Ruddlesden-Popper Ca3Zr2O7, (001) film at -2% biaxial strain, space group Cmc21, the ideal Ruddlesden-Popper cell's axes a ≤ b | DFT-LDA (remark: the same calculation in r2SCAN+rVV10 missed its lab check; r2SCAN+rVV10 missed a lab check of how strain shifts anatase's soft mode) | wavenumber of the soft transverse optical phonon polarised along a 88 cm^-1 | frequency of the soft mode polarized along b 88 cm^-1 | soft-mode frequency along the c axis 73 cm^-1 | fractional soft-mode contribution to ε_ion along a 0.21 | fraction of the b-axis ionic permittivity due to the soft mode 0.21 | soft-mode fraction of the ionic dielectric tensor component ε_ion,cc 0.53
[SiF(OH)3](aq), tetrahedral, singlet | B3LYP-D4/C-PCM with no outer waters | maximum harmonic frequency ω_max 3800 cm^-1
zinc-blende GeSi in F-43m, Fe on Si's site | DFT (r2SCAN) (remark: this charge state isn't settled) | QTAIM charge of the Fe atom with the defect in the -1 charge state 0.34 e | QTAIM charge of the Fe atom with the defect in the -2 charge state 0.38 e
Sn-doped SiGe (F-43m, 6.25% of Ge sites substituted, 1.5×10²¹ cm⁻³), ordered alloy, periodic array of neutral dopants, at the undoped r2SCAN lattice, no spin-orbit coupling | DFT (r2SCAN) (remark: not checked against measurements) | shift of the valence band maximum on doping, referenced to the host atomic cores 0.047 eV | Bloch character retained by the valence band edge 98 % | fraction of the valence band edge state on tin 5.8 % | conduction-band shift ΔEc relative to the undoped crystal, aligned at the host cores 0.006 eV | retained spectral weight at the conduction band minimum (CBM) 99 % | proportion of the CBM wavefunction residing on Sn 3.9 %
aqueous [NbO(C2H3O2)(OH)3(H2O)]⁻ ion, distorted octahedral, singlet, ligand bound by 1 carboxyl O; ligand, in any protonation state: acetate | ωB97M-V/SMD//B3LYP-D4 with no outer waters | Wiberg index of the niobium–carboxyl oxygen bond 0.39 | Wiberg bond index for Nb–O(oxido) 1.76 | lowest Nb–OH WBI 0.74 | highest WBI among the Nb–OH bonds 0.77 | Nb–OH₂ bond order (Wiberg) 0.17
F on O's site in a stack of amorphous SiO2 between W(110) electrodes with 1.8 more O per nm², 3.0 Å from the electrode's outer plane at interface 1, at a site bonded to 1 Si + 2 W, 8.8×10¹³ per cm² | LAK (remark: one site in one model; the defect moves or rebonds away from this site; includes a wider rearrangement of the stack; only its sign was checked against measurements) | electron injection barrier shift (positive = EWF increase) 0.18 eV
SiC in P63mc, 4H polytype, in tension along [10-10], other stresses relaxed | DFT (r2SCAN) | shortest interatomic distance d(Si–C) at the highest stress for pairs that were neighbours before straining 1.87 Å | length of the longest original Si–C bond at the stress maximum 2.22 Å
OH-covered Ni/Si-terminated NiSi(111), 1.16 nm² cell | rev-vdW-DF2 (remark: the surface itself rearranges) | eΦ at an adsorbate coverage of 12.1 per nm² 5.00 eV | average Bader charge per adsorbate at a coverage of 12.1 nm⁻² -0.80 e
Sb(SiH3)2⁻ + SiH3 channel of dissociative attachment to Sb(SiH3)3 in the gas phase | ωB97M-V//ωB97X-D3(BJ) (remark: not checked against measurements) | thermochemical onset at 0 K 0.51 eV
the gas-phase dissociative electron attachment e⁻ + SeOCl → SeO + Cl⁻ | ωB97M-V//ωB97X-D3(BJ) (remark: not checked against measurements) | thermochemical onset at 0 K -1.30 eV
an O vacancy near the interface of amorphous SiO2 on amorphous InGaZnO4 (model 2), 1.8 Å into the amorphous SiO2 from interface 1, total charge 0, reaction: Si-Si + a free H atom → Si• + H-Si, or a bridge of H | LC-ωPBE (remark: one path at one site in one model; may include a change elsewhere in the stack; not checked against measurements) | energy of the initial state relative to the neutral site alone and a free H atom 0.18 eV | energy of the transition state relative to the neutral site alone and a free H atom 0.25 eV | energy of the final state relative to the neutral site alone and a free H atom -2.40 eV
the gas-phase ion-pair formation e⁻ + Si(allyl)F3 → Si(allyl)F2⁺ + F⁻ + e⁻ | r2SCAN-D4//ωB97X-D3(BJ) (remark: not checked against measurements) | thermochemical onset at 0 K 10.81 eV